Simulation summary

Compound  System  Theory  Remark  Result
Pca2_1 Hf0.5Zr0.5O2 (111) slab in vacuum (2 cation layers)  polarization along c, alternating Hf and Zr planes, 4 O per 45 Å² cell on each surface replaced by 2 F each  HSE06 on r2SCAN+rVV10 geometries  this method missed its lab check; it may have no barrier to the lower form; only metastable; the k-mesh can miss a band edge  ionisation energy (from the bulk band edge, polarization's positive face) 10.61 eV; ionisation energy (from the bulk band edge, polarization's negative face) 11.07 eV
Pca2_1 HfO2 (011) slab in vacuum (8 cation layers)  c-axis polarization, substitution of 2 F for one O on both sides of the slab (3 per side, cell area 37 Å²)  r2SCAN+rVV10  not checked against measurements; the k-mesh can miss a band edge  ionisation energy (polarization's positive face) 8.29 eV; ionisation energy (polarization's negative face) 9.44 eV; electron affinity (polarization's positive face) 3.74 eV; electron affinity (polarization's negative face) 4.89 eV; calculated band gap (counting any surface states) 4.55 eV
a free-standing (-111) film of 4 cation layers cut from monoclinic (P21/c) ZrO2  bare  r2SCAN+rVV10  not checked against measurements; the k-mesh can miss a band edge  ionisation energy (mean of both faces) 6.84 eV; electron affinity (mean of both faces) 2.87 eV; calculated band gap (counting any surface states) 3.97 eV